Relaxed structures from a DFT study of Zr on Si's site at the 90° Shockley partial in Si (Fd-3m)

They can include metastable forms and reference structures, such as a clean host or a free molecule. Learned potentials proposed many of the starting structures, and made any amorphous part.

The defect in the dipole's cell (Si575Zr, charge +2), relaxed in r2SCAN:
576
Lattice="18.8602 -18.9094 0.0129 21.0645 18.9094 -0.0214 0 0 15.3992" pbc="T T T"
Si 19.64 -16.148 0.029
Si 21.829 -15.353 0.025
Si 15.073 -12.978 0.021
Si 21.729 -13 0.016
Si 17.296 -12.193 0.022
Si 23.913 -12.182 0.011
Si 10.551 -9.86 0.02
Si 17.26 -9.828 0.014
Si 23.87 -9.848 0.004
Si 19.486 -9.048 0.011
Si 19.514 -6.687 0.008
Si 28.268 -6.071 0.005
Si 8.257 -5.884 0.013
Si 15.069 -5.89 0.005
Si 21.742 -5.901 0.002
Si 34.753 -3.564 0.028
Si 8.182 -3.511 0.003
Si 15.167 -3.524 0.002
Si 21.847 -3.541 0
Si 3.674 -2.758 0.028
Si 17.441 -2.75 0
Zr 32.208 -1.502 0.05
Si 17.75 -0.402 0.009
Si 36.637 -0.402 0.038
Si 1.083 0.401 0.045
Si 34.393 0.42 0.04
Si 7.342 2.789 0.004
Si 20.269 2.752 0
Si 34.014 2.762 0.028
Si 13.749 2.896 0.014
Si 29.367 3.402 0.045
Si 22.521 3.542 -0.002
Si 15.958 3.608 0.003
Si 36.238 3.568 0.012
Si 29.379 5.811 0.024
Si 16.017 5.944 0.006
Si 22.623 5.901 0
Si 31.616 6.647 0.007
Si 18.225 6.717 0.001
Si 24.868 6.672 0.003
Si 24.895 9.04 0.003
Si 18.244 9.066 0.007
Si 13.84 9.818 0.021
Si 27.13 9.822 0.015
Si 20.453 9.851 0
Si 20.418 12.207 0.003
Si 27.103 12.199 0.005
Si 15.979 12.981 0.008
Si 22.628 12.994 0.001
Si 22.528 15.353 0.005
Si 18.076 16.16 0.013
Si 30.196 -2.952 0.093
Si 3.349 -0.399 0.09
Si 7.632 0.427 0.077
Si 13.809 12.153 0.053
Si 13.354 0.614 0.26
Si 11.14 0.616 1.254
Si 11.718 -3.422 1.807
Si 27.868 -0.498 1.815
Si 23.351 0.386 1.846
Si 10.582 2.866 1.759
Si 18.426 -12.978 1.945
Si 25.023 -12.962 1.923
Si 13.911 -12.234 1.948
Si 20.633 -12.195 1.94
Si 13.897 -9.845 1.934
Si 20.592 -9.839 1.934
Si 27.18 -9.825 1.903
Si 16.136 -9.05 1.942
Si 29.403 -9.103 1.924
Si 9.431 -9.04 1.946
Si 22.8 -9.046 1.933
Si 29.387 -6.782 1.931
Si 16.166 -6.676 1.941
Si 22.822 -6.696 1.928
Si 9.434 -6.635 1.933
Si 18.413 -5.9 1.935
Si 25.037 -5.923 1.92
Si 11.685 -5.821 1.871
Si 25.107 -3.568 1.924
Si 18.517 -3.536 1.935
Si 14.056 -2.697 1.906
Si 20.768 -2.746 1.921
Si 21.068 -0.397 1.904
Si 37.714 0.431 1.935
Si 23.638 2.736 1.907
Si 4.078 2.76 1.94
Si 16.973 2.76 1.932
Si 25.936 3.477 1.9
Si 6.23 3.605 1.908
Si 19.199 3.551 1.926
Si 12.716 3.729 1.918
Si 32.738 5.831 1.936
Si 19.299 5.907 1.925
Si 25.999 5.857 1.913
Si 12.736 6.036 1.927
Si 14.949 6.741 1.931
Si 21.524 6.698 1.923
Si 8.343 6.762 1.861
Si 28.272 9.021 1.937
Si 14.948 9.07 1.942
Si 21.555 9.058 1.926
Si 23.781 9.842 1.925
Si 17.141 9.863 1.925
Si 17.105 12.214 1.93
Si 23.753 12.208 1.928
Si 19.302 12.992 1.928
Si 25.977 13.005 1.93
Si 19.195 15.342 1.927
Si 21.385 16.148 1.924
Si 21.082 18.507 1.937
Si 16.329 -16.121 1.956
Si 18.534 -15.333 1.955
Si 31.573 -5.969 1.984
Si 31.459 -3.624 2.03
Si 4.829 -3.537 1.955
Si 27.326 -2.812 1.959
Si 33.676 -2.809 2.012
Si 7.053 -2.707 1.96
Si 14.535 -0.37 2.007
Si 4.479 0.414 2.01
Si 16.754 0.406 1.955
Si 30.482 2.561 1.986
Si 32.767 3.422 1.952
Si 28.26 6.616 1.954
Si 33.259 -0.361 2.089
Si 6.792 -0.341 2.112
Si 30.206 0.172 2.276
Si 11.237 -0.341 3.463
Si 26.651 0.327 3.687
Si 9.472 3.678 3.695
Si 26.085 -9.077 3.836
Si 26.082 -6.75 3.844
Si 12.79 -6.625 3.827
Si 21.84 -3.545 3.844
Si 24.065 -2.757 3.841
Si 10.656 -2.647 3.755
Si 24.384 -0.414 3.772
Si 27.026 2.668 3.843
Si 13.69 2.784 3.824
Si 20.281 2.753 3.845
Si 22.535 3.539 3.831
Si 22.634 5.903 3.84
Si 9.451 6.003 3.763
Si 18.206 6.697 3.846
Si 24.882 6.676 3.834
Si 11.644 6.767 3.849
Si 18.232 9.051 3.846
Si 24.912 9.054 3.843
Si 27.145 12.248 3.848
Si 22.616 12.985 3.85
Si 22.51 15.341 3.849
Si 19.652 -16.139 3.88
Si 21.838 -15.34 3.876
Si 15.082 -12.977 3.871
Si 21.735 -12.989 3.865
Si 17.304 -12.193 3.87
Si 23.928 -12.196 3.858
Si 10.548 -9.864 3.868
Si 23.885 -9.854 3.853
Si 17.267 -9.832 3.863
Si 19.49 -9.051 3.859
Si 12.776 -9.024 3.851
Si 19.518 -6.692 3.854
Si 28.299 -6.055 3.855
Si 15.052 -5.863 3.864
Si 21.741 -5.901 3.851
Si 8.319 -5.804 3.866
Si 28.314 -3.751 3.86
Si 34.796 -3.587 3.931
Si 15.126 -3.487 3.867
Si 8.306 -3.389 3.858
Si 3.648 -2.767 3.87
Si 17.42 -2.736 3.861
Si 3.333 -0.406 3.879
Si 17.733 -0.387 3.914
Si 36.674 -0.4 3.85
Si 1.101 0.411 3.862
Si 13.436 0.427 3.899
Si 20.008 0.401 3.858
Si 34.429 0.441 3.914
Si 34.022 2.782 3.874
Si 7.298 2.89 3.859
Si 29.366 3.353 3.929
Si 15.906 3.557 3.852
Si 36.247 3.574 3.86
Si 29.379 5.782 3.889
Si 15.994 5.91 3.854
Si 31.612 6.641 3.863
Si 11.633 9.087 3.855
Si 13.842 9.835 3.862
Si 20.442 9.84 3.85
Si 27.151 9.853 3.852
Si 13.814 12.167 3.888
Si 20.409 12.196 3.853
Si 15.997 12.971 3.859
Si 18.101 16.154 3.852
Si 30.442 -2.873 4.033
Si 7.705 0.6 4.127
Si 29.964 -0.617 4.549
Si 9.909 0.604 5.126
Si 27.732 -0.614 5.513
Si 10.449 2.848 5.628
Si 11.706 -3.43 5.74
Si 23.354 0.398 5.723
Si 25.898 3.507 5.749
Si 8.357 6.742 5.712
Si 16.321 -16.134 5.811
Si 18.527 -15.342 5.807
Si 18.422 -12.984 5.798
Si 25.023 -12.947 5.796
Si 13.947 -12.19 5.794
Si 20.63 -12.2 5.793
Si 13.916 -9.816 5.776
Si 20.588 -9.845 5.786
Si 27.19 -9.835 5.756
Si 22.796 -9.057 5.777
Si 29.396 -9.075 5.79
Si 9.427 -9.045 5.791
Si 16.152 -9.037 5.785
Si 29.391 -6.754 5.799
Si 16.178 -6.671 5.778
Si 22.812 -6.71 5.776
Si 9.43 -6.643 5.788
Si 31.594 -6.007 5.842
Si 18.423 -5.897 5.778
Si 25.023 -5.942 5.768
Si 11.677 -5.827 5.765
Si 4.812 -3.555 5.786
Si 25.084 -3.605 5.766
Si 18.529 -3.539 5.773
Si 27.295 -2.892 5.756
Si 33.688 -2.781 5.83
Si 7.022 -2.71 5.774
Si 14.015 -2.691 5.815
Si 20.778 -2.743 5.769
Si 21.098 -0.397 5.762
Si 33.445 -0.418 5.822
Si 4.319 0.408 5.83
Si 16.598 0.413 5.838
Si 37.75 0.42 5.773
Si 23.62 2.748 5.759
Si 4.082 2.772 5.789
Si 16.961 2.756 5.778
Si 19.195 3.546 5.767
Si 32.861 3.534 5.818
Si 6.24 3.627 5.803
Si 12.663 3.581 5.751
Si 12.705 5.926 5.758
Si 19.297 5.906 5.77
Si 25.984 5.877 5.762
Si 32.789 5.903 5.789
Si 28.241 6.639 5.786
Si 14.913 6.704 5.775
Si 21.526 6.688 5.766
Si 14.928 9.047 5.785
Si 21.554 9.049 5.771
Si 28.263 9.034 5.776
Si 17.135 9.827 5.771
Si 23.781 9.83 5.769
Si 17.111 12.172 5.775
Si 23.748 12.196 5.771
Si 19.3 12.987 5.777
Si 25.969 12.989 5.772
Si 19.207 15.342 5.782
Si 21.398 16.147 5.777
Si 21.135 18.514 5.778
Si 31.571 -3.689 5.893
Si 6.527 -0.375 5.887
Si 14.273 -0.331 5.943
Si 30.647 2.678 5.881
Si 31.262 0.381 6.195
Si 9.811 -0.374 7.314
Si 26.772 0.335 7.51
Si 10.403 -2.681 7.599
Si 24.455 -0.41 7.619
Si 9.467 3.67 7.587
Si 9.441 5.992 7.639
Si 19.653 -16.143 7.732
Si 21.839 -15.344 7.727
Si 15.078 -12.979 7.724
Si 21.742 -12.987 7.717
Si 17.3 -12.191 7.723
Si 23.926 -12.162 7.712
Si 10.548 -9.854 7.721
Si 17.263 -9.826 7.715
Si 23.895 -9.821 7.705
Si 12.783 -9.042 7.701
Si 19.488 -9.045 7.711
Si 26.102 -9.043 7.68
Si 12.811 -6.658 7.677
Si 19.515 -6.685 7.707
Si 26.118 -6.704 7.691
Si 8.254 -5.884 7.712
Si 15.067 -5.888 7.704
Si 21.742 -5.898 7.7
Si 28.33 -5.939 7.713
Si 28.371 -3.596 7.715
Si 34.812 -3.638 7.707
Si 8.178 -3.511 7.703
Si 15.165 -3.522 7.7
Si 21.845 -3.538 7.697
Si 3.674 -2.761 7.728
Si 24.08 -2.75 7.684
Si 17.437 -2.748 7.696
Si 17.757 -0.4 7.7
Si 36.743 -0.405 7.707
Si 20.002 0.403 7.672
Si 34.543 0.392 7.69
Si 27.03 2.693 7.652
Si 34.029 2.726 7.738
Si 7.341 2.787 7.704
Si 20.27 2.755 7.694
Si 13.751 2.895 7.712
Si 29.335 3.439 7.729
Si 22.523 3.541 7.688
Si 15.958 3.612 7.7
Si 36.238 3.568 7.721
Si 29.365 5.833 7.713
Si 22.623 5.9 7.694
Si 16.015 5.95 7.702
Si 11.646 6.732 7.678
Si 18.226 6.718 7.697
Si 24.87 6.667 7.693
Si 31.607 6.657 7.706
Si 24.894 9.037 7.698
Si 11.64 9.053 7.685
Si 18.243 9.066 7.702
Si 13.845 9.818 7.719
Si 20.454 9.848 7.698
Si 27.13 9.817 7.706
Si 20.418 12.203 7.702
Si 27.101 12.196 7.7
Si 16.012 12.939 7.697
Si 22.628 12.991 7.7
Si 22.528 15.349 7.704
Si 18.103 16.14 7.707
Si 30.581 -2.854 7.843
Si 3.362 -0.4 7.795
Si 1.109 0.405 7.757
Si 7.625 0.425 7.779
Si 13.822 12.147 7.751
Si 13.357 0.613 7.959
Si 31.132 -0.614 8.355
Si 11.142 0.614 8.953
Si 33.317 -0.609 9.396
Si 11.718 -3.42 9.507
Si 23.324 0.394 9.546
Si 10.584 2.864 9.458
Si 18.427 -12.98 9.644
Si 25.023 -12.964 9.623
Si 13.898 -12.243 9.643
Si 20.634 -12.193 9.639
Si 13.891 -9.851 9.633
Si 20.594 -9.838 9.632
Si 27.18 -9.829 9.6
Si 16.131 -9.054 9.64
Si 29.398 -9.109 9.617
Si 9.428 -9.036 9.646
Si 22.802 -9.043 9.63
Si 29.388 -6.792 9.619
Si 16.162 -6.678 9.639
Si 22.824 -6.693 9.624
Si 9.432 -6.632 9.633
Si 18.408 -5.901 9.632
Si 25.039 -5.913 9.613
Si 11.684 -5.818 9.571
Si 25.123 -3.562 9.61
Si 18.508 -3.537 9.631
Si 33.722 -2.896 9.632
Si 27.336 -2.787 9.63
Si 14.057 -2.695 9.606
Si 20.756 -2.745 9.614
Si 21.052 -0.394 9.601
Si 27.594 -0.431 9.55
Si 37.738 0.418 9.641
Si 23.626 2.742 9.607
Si 4.078 2.759 9.642
Si 16.976 2.763 9.629
Si 32.729 3.4 9.636
Si 25.918 3.489 9.601
Si 6.23 3.603 9.608
Si 19.203 3.552 9.626
Si 12.718 3.726 9.618
Si 32.722 5.815 9.627
Si 19.299 5.91 9.626
Si 25.991 5.865 9.614
Si 12.738 6.033 9.625
Si 14.951 6.739 9.632
Si 21.527 6.695 9.623
Si 8.341 6.759 9.559
Si 28.266 9.029 9.635
Si 14.951 9.068 9.643
Si 21.554 9.056 9.627
Si 17.149 9.849 9.633
Si 23.781 9.838 9.625
Si 17.115 12.192 9.632
Si 23.751 12.204 9.629
Si 19.307 12.988 9.631
Si 25.976 13 9.63
Si 19.205 15.337 9.63
Si 21.392 16.144 9.631
Si 21.098 18.504 9.646
Si 16.337 -16.133 9.655
Si 18.536 -15.335 9.655
Si 31.578 -6.027 9.706
Si 4.825 -3.541 9.657
Si 7.05 -2.709 9.662
Si 14.542 -0.369 9.705
Si 4.474 0.411 9.721
Si 16.764 0.407 9.652
Si 30.382 2.653 9.71
Si 28.25 6.63 9.651
Si 31.558 -3.708 9.768
Si 6.788 -0.343 9.818
Si 29.781 0.353 9.965
Si 11.24 -0.341 11.162
Si 34.299 0.372 11.35
Si 9.473 3.676 11.394
Si 26.081 -9.081 11.53
Si 12.774 -9.024 11.549
Si 26.076 -6.755 11.536
Si 12.79 -6.624 11.526
Si 28.29 -6.054 11.533
Si 21.732 -5.905 11.545
Si 28.305 -3.75 11.528
Si 21.823 -3.549 11.534
Si 24.041 -2.758 11.517
Si 10.657 -2.646 11.455
Si 24.297 -0.406 11.507
Si 36.586 -0.405 11.503
Si 26.516 0.362 11.457
Si 33.993 2.733 11.534
Si 13.692 2.784 11.524
Si 20.282 2.754 11.549
Si 22.535 3.538 11.539
Si 36.221 3.548 11.544
Si 22.634 5.902 11.544
Si 9.45 6 11.46
Si 24.882 6.676 11.542
Si 11.644 6.762 11.546
Si 11.634 9.08 11.547
Si 24.912 9.053 11.547
Si 19.65 -16.144 11.581
Si 21.836 -15.343 11.577
Si 15.067 -12.997 11.563
Si 21.732 -12.993 11.565
Si 17.291 -12.206 11.565
Si 23.925 -12.199 11.557
Si 10.547 -9.863 11.566
Si 23.881 -9.857 11.551
Si 17.259 -9.842 11.559
Si 19.483 -9.058 11.556
Si 19.511 -6.698 11.551
Si 15.052 -5.863 11.563
Si 8.319 -5.803 11.568
Si 34.816 -3.621 11.556
Si 15.126 -3.486 11.567
Si 8.307 -3.389 11.558
Si 3.647 -2.77 11.577
Si 17.42 -2.736 11.561
Si 3.322 -0.41 11.594
Si 17.736 -0.387 11.618
Si 1.083 0.404 11.583
Si 13.44 0.427 11.598
Si 20.012 0.401 11.567
Si 26.987 2.693 11.561
Si 7.298 2.888 11.558
Si 15.909 3.556 11.552
Si 29.356 5.824 11.606
Si 15.996 5.908 11.555
Si 31.606 6.642 11.557
Si 18.209 6.697 11.553
Si 18.232 9.051 11.558
Si 13.848 9.813 11.577
Si 20.443 9.839 11.555
Si 27.151 9.853 11.556
Si 13.824 12.139 11.601
Si 20.406 12.196 11.559
Si 27.145 12.247 11.551
Si 16.004 12.945 11.57
Si 22.615 12.983 11.555
Si 22.507 15.34 11.557
Si 18.102 16.157 11.556
Si 30.431 -2.866 11.676
Si 29.318 3.426 11.655
Si 7.707 0.598 11.829
Si 29.911 -0.611 12.136
Si 9.912 0.605 12.826
Si 27.717 -0.626 13.192
Si 10.45 2.849 13.328
Si 25.035 -3.62 13.44
Si 11.708 -3.43 13.44
Si 27.232 -2.902 13.4
Si 33.669 -2.793 13.445
Si 33.422 -0.326 13.375
Si 8.357 6.739 13.409
Si 16.299 -16.14 13.498
Si 18.512 -15.353 13.501
Si 18.41 -12.994 13.494
Si 25.021 -12.95 13.494
Si 13.939 -12.201 13.487
Si 20.62 -12.21 13.49
Si 20.577 -9.854 13.483
Si 13.912 -9.823 13.472
Si 27.186 -9.839 13.45
Si 22.784 -9.068 13.473
Si 29.397 -9.083 13.481
Si 9.429 -9.046 13.493
Si 16.148 -9.043 13.482
Si 29.381 -6.76 13.477
Si 16.177 -6.675 13.477
Si 22.796 -6.721 13.47
Si 9.432 -6.644 13.489
Si 25.004 -5.958 13.456
Si 31.589 -6.01 13.544
Si 18.421 -5.901 13.477
Si 11.679 -5.828 13.465
Si 4.814 -3.556 13.489
Si 18.528 -3.541 13.474
Si 7.024 -2.711 13.476
Si 14.017 -2.691 13.516
Si 20.779 -2.746 13.47
Si 21.086 -0.399 13.488
Si 4.321 0.407 13.533
Si 16.599 0.411 13.541
Si 23.337 0.398 13.472
Si 37.639 0.406 13.463
Si 23.616 2.749 13.475
Si 4.081 2.771 13.489
Si 16.962 2.754 13.48
Si 19.196 3.544 13.472
Si 25.893 3.513 13.479
Si 32.846 3.509 13.486
Si 6.24 3.625 13.502
Si 12.663 3.582 13.451
Si 12.705 5.927 13.458
Si 19.298 5.903 13.475
Si 25.982 5.882 13.478
Si 32.781 5.888 13.478
Si 14.916 6.695 13.481
Si 21.527 6.688 13.47
Si 28.237 6.651 13.511
Si 14.932 9.036 13.496
Si 21.555 9.049 13.475
Si 28.262 9.041 13.489
Si 17.133 9.834 13.487
Si 23.781 9.83 13.473
Si 17.103 12.185 13.494
Si 23.749 12.196 13.474
Si 19.294 12.994 13.484
Si 25.97 12.989 13.475
Si 19.193 15.352 13.488
Si 21.388 16.15 13.487
Si 21.065 18.509 13.485
Si 31.481 -3.679 13.587
Si 6.529 -0.376 13.589
Si 14.274 -0.331 13.644
Si 30.624 2.672 13.555
Si 31.14 0.356 13.834
Si 9.815 -0.374 15.012
Si 26.866 0.301 15.238
Si 10.406 -2.681 15.298
Si 24.507 -0.42 15.337
Si 9.468 3.672 15.287
Si 9.441 5.995 15.338
Si 26.074 -9.091 15.377
Si 12.786 -9.045 15.4
Si 26.056 -6.767 15.386
Si 12.813 -6.66 15.376
Si 28.105 -3.768 15.385
Si 24.083 -2.754 15.385
Si 19.993 0.402 15.388
Si 27.058 2.671 15.361
Si 11.645 6.735 15.378
Si 11.636 9.057 15.384
